{"formula": "fivefold-coordinated site on FeF3(01-12)", "case": "top Fe atom (originally bonded to 5 F) carrying 3 acac (the surface has 3 F fewer), 1.33 nm² supercell", "xc": "r2SCAN+rVV10", "remark": "a state may be metastable; crowded by its periodic images", "atoms-in-molecules (AIM) Bader charge of Fe [e]": 2.02, "Q_Bader(ligands, total) [e]": -1.49, "outward displacement of the Fe atom [Å]": 0.51, "bond length from the Fe atom to its nearest bonded surface atom [Å]": 1.89, "number of surface bonds retained by the Fe atom": 3}
{"formula": "pre-reaction complex of the gas-phase ligand exchange NiHCl + BH3 → NiH2 + BH2Cl", "case": "spin multiplicity 3", "xc": "ωB97X-D3(BJ)", "H–B Mayer BO (additional inter-reactant bond)": 0.68, "Hirshfeld partial charge summed over the first reactant's atoms [e]": 0.10, "summed atomic spin populations Σρ_spin of the reactant 1 fragment": 1.78}
{"formula": "scission of the germanium–oxygen bond in Ge(OH)3-OSiH3 (a molecular model for the oxide of SiGe) by HF in water", "case": "no further explicit solvent waters, etchant at 1 M, associative pathway", "xc": "ωB97M-V/C-PCM//B3LYP-D4", "remark": "this method missed its lab check", "Gibbs free energy barrier at 25 °C (largest rise from the reactants or any preceding minimum) [kJ mol⁻¹]": 79.4, "log₁₀(k_TST/s⁻¹) per bond (25 °C, [etchant] = 1 M)": -1.1}
{"formula": "Pca2₁ HfO2 with 6.25% Sn on the cation sites", "case": "(111) layer, 0% biaxial strain, one quasi-random Hf30Sn2O64 structure, lowest polarization-inversion path found with no constraint on the path, 32 formula units", "xc": "HSE06 on r2SCAN+rVV10 geometries", "calculated band gap (at the transition state) [eV]": 5.55}
{"formula": "elementary step TaI5* → TaI4* + I* on Al3Ta(110) (Al termination) with CH3CH(CH2)CH3 pre-adsorbed at 3.6 per nm²", "case": "supercell area of 1.4 nm²", "xc": "optB88-vdW//rev-vdW-DF2", "remark": "the same calculation in rev-vdW-DF2 missed its lab check on clean surfaces' barriers; the layer rearranges into a higher form than its reference, and a lower one may exist; any barrier to entering the layer is left out", "saddle-point energy with respect to the gaseous reactant [eV]": -0.82}
{"formula": "HfO2:(Ca,Mo) in the polar Pca2₁ phase, on 3.12% and 3.12% of cation sites respectively", "case": "all stresses relaxed to zero, one SQS model Hf30CaMoO64, homogeneous (not domain-wall) switching with polar and spacer layers swapped", "xc": "r2SCAN+rVV10", "remark": "another path to the same state is lower", "V‡ per cation site [Å3]": 35.35, "calculated band gap (at the transition state) [eV]": 2.56}
{"formula": "clean Si(001)-(2×1)", "case": "reaction H2S(g) → SH* + H* (dissociative adsorption) at facing atoms of two dimer rows (bare Si and bare Si), 2.36 nm² supercell", "xc": "rev-vdW-DF2//r2SCAN+rVV10", "remark": "not checked against measurements", "reactant adsorption energy (negative if bound) [eV]": -0.92}
{"formula": "unpassivated Ge(100) p(2×2) surface with buckled dimers", "case": "reaction WF6 → WF5* + F* (dissociative adsorption), 1.28 nm² supercell", "xc": "rev-vdW-DF2//r2SCAN+rVV10", "remark": "r2SCAN+rVV10 missed its lab check on barriers; a lower path may exist; the saddle covers only part of the step", "Ea from the adsorbed state [eV]": 0.18, "relative energy of the transition state (zero = separated reactants) [eV]": -0.18, "reverse barrier (from the adsorbed state) [eV]": 0.19, "ΔE‡_overall, largest rise from any state to a subsequent one [eV]": 0.18}
{"formula": "the aqueous cleavage of the Hf-O bond of Hf(OH)3-OHf(OH)3 (a cluster model of HfO2) by NH2OH (by its O)", "case": "3 further explicit waters, etchant at 1 mol/L, a path on which the metal first binds the new group", "xc": "r2SCAN-D4/SMD//B3LYP-D4", "remark": "this method missed its lab check; the change with temperature is unreliable; the metal has fewer neighbors than in many solids, so may react far more easily than its film; the metal may hold too few waters; ωB97M-V's barriers on metals are below measured ones; forms with a further bridge, which can be much lower, were left out", "log₁₀(k_TST/s⁻¹) per bond (80 °C, [etchant] = 1 M)": 5.6}
{"formula": "α-Al2O3", "case": "Ta in an interstitial position, spin state with total moment 2 μB for defect charge +1 and 1 μB for defect charge 0", "xc": "DD-r2SCAN", "(0/+1) charge transition level above the VBM [eV]": 8.30, "(0/+1) charge transition level below the CBM [eV]": 1.85}
{"formula": "HfC", "sg": "Fm-3m", "case": "Rh migration by the vacancy mechanism, on C's site, paired with a vacancy of C", "xc": "optB86b-vdW on r2SCAN geometries", "remark": "not checked against measurements", "vacancy–solute binding energy, positive for attraction [eV]": 0.30}
{"formula": "the gas-phase addition WO2Cl2 + SiH3N(CH3)2 → WO(N(CH3)2)(SiH3O)Cl2", "xc": "transition-state theory with Eckart tunneling on ωB97M-V//ωB97X-D3(BJ)", "remark": "not checked against measurements; overstated, as the saddle lies below the reactants; may be far slower at low pressure", "log10 k at 100 °C (high-pressure limit, k in cm³ molecule⁻¹ s⁻¹)": -15.0, "log10 k at 200 °C (high-pressure limit, k in cm³ molecule⁻¹ s⁻¹)": -15.3, "log10 k at 300 °C (high-pressure limit, k in cm³ molecule⁻¹ s⁻¹)": -15.5, "log10 k at 400 °C (high-pressure limit, k in cm³ molecule⁻¹ s⁻¹)": -15.6}
{"formula": "a-Si:H with C_H = 10 at.% (simulation cell: H12Si108)", "case": "reaction Si-H + H2S → Si-SH + H2 of one molecule with one Si-H bond, Si–H bond of 1.5 Å selected to give a low product energy, with 1 H and 3 Si around the attacked Si and 1 Si on the leaving H", "xc": "transition-state theory on r2SCAN+rVV10", "remark": "not checked against measurements; a learned potential made the glass; other bonds change too; includes the molecule's move from another atom, where it may react more easily; no tunnelling or back reaction", "log10 of the frequency factor in s⁻¹ at 25 °C, zero-point term included": 14.4, "decadic logarithm of the rate coefficient in s⁻¹ for a molecule in the site neighbouring the bond at 400 °C": 0.1, "log10 of the frequency factor in s⁻¹ at 400 °C, zero-point term included": 13.6, "decadic logarithm of the rate coefficient in s⁻¹ for a molecule in the site neighbouring the bond at 900 °C": 5.6, "log10 of the frequency factor in s⁻¹ at 900 °C, zero-point term included": 13.4}
{"formula": "β-Si3N4", "sg": "P63/m, hexagonal", "case": "N-site Se, charge -2, spin 1/2, on the N site with 3 Si at a mean 1.74 Å, about C1 symmetry, nucleus: Se with 3 Si at 2.33 to 2.75 Å, part of the defect, 2.33 Å from the atom with the most spin", "xc": "PBEsol on HSE06 geometries", "remark": "this charge is never the stable one; the isotropic part lacks core polarization; in a test radical the isotropic part was over 25% off the all-electron value", "isotropic part of the ⁷⁷Se hyperfine interaction [MHz]": -4.62, "anisotropic ⁷⁷Se hyperfine coupling constant b (A∥ = a + 2b) [MHz]": 77.2}
{"formula": "bare GaAs(110)", "case": "F atom (in F5W; bonded to W; F-W 1.89 Å; one of 4 alike) of the adsorbed product of the step WF6 → WF5* + F*, coverage 0.74 per nm²", "xc": "r2SCAN+rVV10", "remark": "the product may have lower forms", "height above the topmost non-hydrogen atom of the adsorbate-free surface [Å]": 1.0}
{"formula": "Al3Ni2", "sg": "P-3m1, trigonal", "case": "Cl in an interstitial position, preferred site, Cl chemical potential from Cl2(g)", "xc": "r2SCAN+rVV10 on rescaled r2SCAN geometries", "remark": "not checked against measurements; the lowest interstitial has a host atom off its site, which may take a high barrier to reach; in the undisturbed crystal it would dissolve less, bind to vacancies much more strongly and perhaps move faster", "solution energy without ZPE correction [eV]": 1.80, "ZPE-corrected solution energy (ZPE from r2SCAN) [eV]": 1.83}
{"formula": "4H-SiC", "case": "C-C pair (C_i–C_i), 4H polytype, charge +1, Cs symmetry, local vibrational mode: the highest of 4, shared by the defect's C and C", "xc": "r2SCAN", "¹²C→¹³C isotope shift of the harmonic frequency with both defect C atoms substituted [cm-1]": -57.6, "¹²C→¹³C isotope shift of the harmonic frequency for one C atom 1.39 Å from the defect's C [cm-1]": -7.1}
{"formula": "hexagonal BN", "case": "Al-Si pair (Al_B–Si_B), at the measured lattice, charge 0, spin 1/2, about C1 symmetry, nucleus: N with 1 B at 1.41 Å, 1 Si at 1.68 Å and 1 Al at 1.75 Å, 1.68 Å from the atom with the most spin", "xc": "r2SCAN on HSE06 geometries", "¹⁴N nuclear quadrupole coupling constant [MHz]": -2.10, "N↑ − N↓ in the atom's Voronoi cell [electrons]": 0.093}
{"formula": "the reaction W(CO)6(g) + chd(g) → W(s) + C6H6(g) + 1/2 CHCCHCHCCH(g) + 3 CO2(g)", "case": "chd: 1,3-cyclohexadiene", "xc": "ωB97M-V with measured sublimation enthalpies", "remark": "this method missed its lab check", "ΔH_rxn(298 K) [eV]": -0.58}
{"formula": "tetragonal GeO2", "case": "Ge-site Ta, most stable geometry for each charge state", "xc": "HSE06", "remark": "the supercell may bias an open shell's anisotropy; not checked against measurements", "(+1/0) charge transition level above the VBM at -1.5% hydrostatic volume change [eV]": 3.676, "(+1/0) charge transition level above the VBM at +1.5% hydrostatic volume change [eV]": 3.643, "(+1/0) charge transition level above the VBM at -2% biaxial strain in the (001) plane [eV]": 3.607, "CTL (+1/0) referenced to the valence band edge at -1% strain, uniaxial loading along [100] [eV]": 3.656, "CTL (+1/0) referenced to the valence band edge at +1% strain, uniaxial loading along [100] [eV]": 3.676}
{"formula": "CdTe", "case": "Na-H pair (Na_Cd–H_i), most stable geometry for each charge state", "xc": "DD-r2SCAN", "remark": "not checked against measurements", "V_rel (q = 0) [Å3]": 8.6, "rate of change of formation energy with (001) in-plane biaxial tensile strain at charge 0 [meV/%]": -15, "strain derivative of the defect formation energy for uniaxial stress along [110] (tensile strain positive), charge state 0, minimum over defect orientations [meV/%]": -21, "dE_f/dε for uniaxial stress ∥ [110] (ε > 0 in tension, q = 0, max. over orientations) [meV/%]": 6}
{"formula": "Si-O scission by HF(aq) in Si(OH)3-OTi(OH)3 (Ti silicate cluster)", "case": "3 extra explicit H2O, [etchant] = 1 M, associative pathway", "xc": "ωB97M-V/C-PCM//B3LYP-D4", "remark": "this method missed its lab check; the change with temperature is unreliable; the metal has fewer neighbors than in many solids, so may react far more easily than its film; the metal may hold too few waters; forms with a further bridge, which can be much lower, were left out", "log₁₀(k_TST/s⁻¹) per bond (80 °C, [etchant] = 1 M)": 7.5}
{"formula": "ZrO2:(Si,Ce) in the polar Pca2₁ phase, on 3.12% and 3.12% of cation sites respectively", "case": "zero pressure, single Zr30SiCeO64 SQS realization, uniform (no nucleation or domain walls) switching via Pbcm with through-plane O displacement past the cations", "xc": "r2SCAN", "remark": "the same calculation in r2SCAN+rVV10 missed its lab check; real films switch at far lower fields", "homogeneous-switching coercive field from the path's steepest slope, forward [MV/cm]": 16.2, "intrinsic Ec from the steepest slope of the path (backward) [MV/cm]": 16.6}
{"formula": "bixbyite In2O3", "sg": "Ia-3, cubic", "case": "O-site C, charge +3, spin 1/2, about C1 symmetry, nucleus: In with 3 O at 2.01 to 2.32 Å and 1 C at 2.12 Å, with the most spin", "xc": "r2SCAN on HSE06 geometries", "remark": "this charge is never the stable one", "NQCC of ¹¹⁵In [MHz]": 308, "N↑ − N↓ in the atom's Voronoi cell [electrons]": 0.232}
{"formula": "aqueous-phase conversion of [Ba(C2H4NO2)(H2O)8]⁺ to [Ba(C2H4NO2)(OH)(H2O)6] with release of H2O and H⁺", "case": "ligand, in any protonation state: glycinate", "xc": "ωB97M-V/SMD//B3LYP-D4 with no outer waters and a literature proton hydration energy", "remark": "this method missed its lab check; the method's mean absolute error on like measurements is 4.1 log units", "acid ionization constant (pK_a) at 25 °C": 16.4, "standard-state reaction Gibbs free energy (25 °C) [kJ mol⁻¹]": 93.8}
{"formula": "aqueous HF2⁻ + SiF3-OSi(OH)3 (SiO2 cluster model), fourth transition state of Si-O bond cleavage", "case": "4 further explicit waters, etchant at 1 mol/L, associative path; at this point: Si-O breaks", "xc": "ωB97M-V/SMD//B3LYP-D4", "Si–O(leaving group) Wiberg bond index": 0.03, "IAO atomic charge at the Si centre [e]": 2.09, "intrinsic atomic orbital (IAO) charge of the departing oxygen [e]": -0.93}
{"formula": "2H-WSe2 (P63/mmc) with Tc on 4.17% of the W sites (6.7×10²⁰ cm⁻³)", "case": "bulk layered crystal, periodic array of neutral dopants, at the undoped r2SCAN+rVV10 lattice, site symmetry mm2, no spin-orbit coupling", "xc": "r2SCAN on r2SCAN+rVV10 geometries", "remark": "not checked against measurements; another form is close in energy, and other methods may prefer it", "change in VBM energy due to doping, with the host atom cores as reference [eV]": -0.041, "valence-band-edge spectral weight after doping [%]": 94, "Tc contribution to the valence band maximum [%]": 5.1, "valence band edge spin splitting (minority minus majority) [eV]": 0.046, "ΔEC on doping (host-core aligned) [eV]": -0.021, "remaining spectral weight at the bottom of the conduction band [%]": 83}
{"formula": "amorphous InGaZnO4 surface model (OH coverage = 6.9 nm⁻²)", "case": "band of the symmetric Si-C stretch of CH3 bonded to Si (one mode per cell) at the reacting site before the step O-H* + O-SiMe2(NMe2)* → (O)2SiMe2* + HNMe2 (earlier: SiMe2(NMe2)2 binds at O-H and loses NMe2 as HNMe2), 1.2 nm² surface cell", "xc": "PBEsol", "remark": "not checked against measurements; one small patch, and a learned potential made the glass", "infrared intensity per cell for polarization perpendicular to the surface [km/mol]": 5.5}
{"formula": "Ta", "sg": "Im-3m, cubic", "case": "Rh randomly substituted for Ta, 3.0 defects per 100 lattice sites, static lattice, directionally averaged", "xc": "PBEsol + Kubo-Greenwood", "residual resistivity ρ0 [μΩ-cm]": 7.2, "specific residual resistivity of the defects ρ0/c [μΩ cm per % of sites]": 2.4}
{"formula": "AlN", "case": "Al-site Co, charge -1, spin 3/2, about C3v symmetry, nucleus: N with 3 Al at 1.84 to 1.86 Å and 1 Co at 2.02 Å, 2.02 Å from the atom with the most spin, mean of 3 alike", "xc": "HSE06", "nitrogen-14 hyperfine interaction tensor eigenvalue closest to zero [MHz]": 2.49, "¹⁴N A-tensor eigenvalue of intermediate magnitude [MHz]": 2.73, "largest-magnitude principal value of the ¹⁴N hyperfine tensor [MHz]": 4.83, "core-polarization contribution to the ¹⁴N isotropic hyperfine coupling constant [MHz]": -0.80}
{"formula": "α-quartz SiO2", "sg": "P3221", "case": "As on Si's site next to Zr on Si's site, net spin 1 μB at charge 0 and 0 μB at charge -1", "xc": "r2SCAN", "remark": "one charge is never the lowest (negative U); such energies were too low in their lab check", "photon energy of vertical emission on electron capture at charge 0, if radiative [eV]": 1.80, "vertical photoionization energy for electron emission from charge state -1 [eV]": 5.34, "photon energy of vertical emission on hole capture at charge -1, if radiative [eV]": 1.27, "E_opt (vertical), hole photoionization to the valence band from charge 0 [eV]": 4.81}
{"formula": "surface dissociation step CH3C(N)NC* + * → CH2C(N)NC* + H* on Al/Ru-terminated RuAl(110)", "xc": "r2SCAN+rVV10//rev-vdW-DF2", "remark": "not checked against measurements; the slab's lower magnetic state isn't used", "ΔE of reaction with adsorbates at infinite separation [eV]": 0.03}